| crystal | space group | case | functional | remark | surface formation energy [J m⁻²] | lab value |
|---|---|---|---|---|---|---|
| Pd2B | Pnnm | (110) surface, 10.4 Å film | hybrid DFT (HSE06) | doubtful: it includes the strain energy of another functional's geometry | 1.35 | - |
| (10-11)-oriented trigonal Ca1 Ir2 O6 surface | P-31m | 6.6 Å film | DFT-PBEsol | doubtful | 0.94 | - |
| (1 1 0)-oriented tetragonal C1 Hf4 N3 surface | P4/mmm | 6.8 Å film | hybrid DFT (HSE06) | doubtful: it includes the strain energy of another functional's geometry | 1.60 | - |
| (1 1 0)-oriented monoclinic Rb2 Te5 surface | C2/m | 6.7 Å film | hybrid DFT (HSE06) | - | 0.11 | - |
| Ni4Cu3Al | I4/mmm | (100) surface, 3.6 Å film | DFT (r2SCAN) | - | 2.16 | - |
| (1 0 0)-oriented tetragonal F1 S2 Sn1 Sr1 surface | P4/nmm | 5.8 Å film | DFT (r2SCAN) | - | 0.62 | - |
| (1 1 0)-oriented fcc Co surface | - | 8.6 Å film | MACE-MPA-0 (machine-learned potential) | - | 2.63 | Co (Fm-3m): mean surface energy 1.95 J/m² (solid-vapour, near melting point) |
| (10-10)-oriented rhombohedral Cu2 Ni1 Pd1 surface | R-3m | 6.7 Å film | HISS | doubtful: it includes the strain energy of another functional's geometry | 1.32 | - |
| (1 1 0)-oriented tetragonal Cu1 La4 Mg1 surface | P4/mmm | 10.4 Å film | hybrid DFT (HSE06) | doubtful: it includes the strain energy of another functional's geometry | 0.75 | - |
| (0 1 0)-oriented monoclinic Pb4 S3 Se2 Sn1 surface | Cm | 8.4 Å film | DFT (r2SCAN) | - | 0.23 | - |
| (1 0 0)-oriented orthorhombic Al2 Ge1 La2 surface | Cmcm | 8.2 Å film | r2SCAN+SOC | doubtful: the cells may differ in a second way, such as a distortion that only some of them made, so their differences needn't come from the stated change | 1.04 | - |
| Y3Bi2S | P-3m1 | (10-10) surface, 14.6 Å film | vdW-DF2 | doubtful: it includes the strain energy of another functional's geometry | 1.03 | - |
| (1 0 0)-oriented tetragonal Nb5 Ta1 W2 surface | I4/mmm | 4.6 Å film | DFT-PBEsol | - | 2.68 | - |
| (11-20)-oriented trigonal Hf1 P2 Sb2 Zr3 surface | P3m1 | 5.7 Å film | PET-OMat-S (machine-learned potential) | - | 1.43 | - |
| (10-11)-oriented rhombohedral O3 Sr1 Ti1 surface | R-3 | 8.9 Å film | DFT (r2SCAN) | - | 0.80 | - |
| Al2SbBi | I-42d | (110) surface, 8.8 Å film | SevenNet-l3i5 (machine-learned potential) | - | 0.38 | - |
| (1 1 0)-oriented tetragonal Ir4 Ni5 surface | I4/mmm | 11.0 Å film | r2SCAN+rVV10 | - | 3.14 | - |
| Zr2CoS4 | Cm | (010) surface, 3.6 Å film | hybrid DFT (HSE06) | doubtful: it includes the strain energy of another functional's geometry | 0.60 | - |
| (1 1 0)-oriented monoclinic Cu1 La3 O6 surface | P2/m | 6.3 Å film | DFT-PBEsol | - | 0.73 | - |
| RhSbO4 | P21/c | (010) surface, 9.2 Å film | hybrid DFT (HSE06) | - | 1.49 | - |
| (0 1 0)-oriented monoclinic Cd1 Cu2 Ge1 S1 Se3 surface | Cm | 4.0 Å film | DFT-PBEsol | - | 0.47 | - |
| CaNiGa2 | Cmcm | (001) surface, 10.3 Å film | optPBE-vdW | doubtful: it includes the strain energy of another functional's geometry | 1.16 | - |
| (10-10)-oriented hexagonal Mo1 Si1 Ti1 surface | P-62m | 11.9 Å film | hybrid DFT (HSE06) | doubtful: it includes the strain energy of another functional's geometry | 2.56 | - |
| Hf2ZrN | Cmmm | (100) surface, 7.2 Å film | DFT-PBEsol | - | 1.97 | - |